DFT results

We ran SevenNet-l3i5 (machine-learned potential) on the (11-20) surface of LaLuO3 (P63/mmc) (7.6 Å film) and found that its surface energy σ is 0.94 J m-2.
We ran HSE06 on the TaRh(001) surface (P4/nmm, #129) (6.0 Å film) (remark: doubtful: it includes the strain energy of another functional's geometry) and found that its surface energy σ is 3.28 J m-2.
When the (101) surface of VMo4GeSi2 (I4/mcm) (10.8 Å film) is calculated with HSE06 (remark: doubtful: it includes the strain energy of another functional's geometry), the surface energy σ is 2.36 J m-2.
When the KZnSb(11-20) surface (P-6m2, #187) (6.7 Å film) is calculated with LDA, the surface energy σ is 0.58 J m-2.
When the Sn6AsTe3S2(010) surface (C2/m, #12) (19.1 Å film) is calculated with PBEsol, the surface energy σ is 0.30 J m-2.
We ran r2SCAN on the (110) surface of AuBi (Fm-3m) (14.4 Å film) and found that its surface energy σ is 0.55 J m-2.
We ran PET-OMat-S (machine-learned potential) on the Sc2Pt4AlSi(010) surface (Amm2, #38) (7.1 Å film) and found that its surface energy σ is 1.66 J m-2.
We ran PBEsol on the CuPtSb(001) surface (Cmce, #64) (9.7 Å film) and found that its surface energy σ is 1.45 J m-2.
We ran HSE06 on the Hf3CoGe2(100) surface (Pnma, #62) (10.5 Å film) (remark: doubtful: it includes the strain energy of another functional's geometry) and found that its surface energy σ is 1.86 J m-2.
When the (110) surface of Ti2WAl (P4/mmm) (6.8 Å film) is calculated with PBEsol, the surface energy σ is 2.45 J m-2.
When the Y2ZrRh3(10-10) surface (P-3m1, #164) (4.1 Å film) is calculated with r2SCAN+SOC (remark: doubtful: it includes the strain energy of another functional's geometry), the surface energy σ is 1.53 J m-2.
We ran MACE-MPA-0 (machine-learned potential) on the (100) surface of Pd5Se (C2/m) (15.4 Å film) and found that its surface energy σ is 1.17 J m-2.
We ran r2SCAN+D3(BJ) on the (010) surface of CdZn4S3Te2 (Imm2) (6.1 Å film) (remark: doubtful: it includes the strain energy of another functional's geometry) and found that its surface energy σ is 0.55 J m-2.
When the (100) surface of InAl2NP2 (Imm2) (9.4 Å film) is calculated with vdW-DF2 (remark: doubtful: it includes the strain energy of another functional's geometry), the surface energy σ is 0.97 J m-2.
When the CsAgTeCl6(11-20) surface (P312, #149) (6.9 Å film) is calculated with HSE06 (remark: doubtful: it includes the strain energy of another functional's geometry), the surface energy σ is 0.08 J m-2.
When the (110) surface of La2O (P4/mmm) (7.7 Å film) is calculated with r2SCAN, the surface energy σ is 0.70 J m-2.
When the (001) surface of Pd6NiIn5 (Immm) (12.9 Å film) is calculated with HSE06 (remark: doubtful: it includes the strain energy of another functional's geometry), the surface energy σ is 0.85 J m-2.
When the CaHSBr(11-20) surface (P6_3mc, #186) (6.5 Å film) is calculated with PBEsol, the surface energy σ is 0.35 J m-2.
When the antifluorite potassium polonide(111) surface (4.8 Å film) is calculated with WC (remark: doubtful: it includes the strain energy of another functional's geometry), the surface energy σ is 0.14 J m-2.
We ran LDA on the LiBaGaP2(100) surface (C2/m, #12) (10.8 Å film) (remark: doubtful: it includes the strain energy of another functional's geometry) and found that its surface energy σ is 0.99 J m-2.
We ran PBEsol on the MgAuBiTe3(110) surface (P2_1/m, #11) (7.8 Å film) and found that its surface energy σ is 0.20 J m-2.
We ran EAM (force field) on the (010) surface of Zr2Co2Al (Immm) (7.8 Å film) and found that its surface energy σ is 1.56 J m-2.
When the NbNi4P2(001) surface (P4_2/mnm, #136) (7.0 Å film) is calculated with PBEsol, the surface energy σ is 2.34 J m-2.
We ran optPBE-vdW on the Sc2In3N5(11-20) surface (R3m, #160) (7.0 Å film) (remark: doubtful: it includes the strain energy of another functional's geometry) and found that its surface energy σ is 1.58 J m-2.